Zr-Co-Al compound Zr<sub>2</sub>Co<sub>3</sub>Al in P6<sub>3</sub>/mmc, (10-10) slab, t<sub>film</sub> = 4.4 Å; PBEsol+SOC; work function: 3.6 eV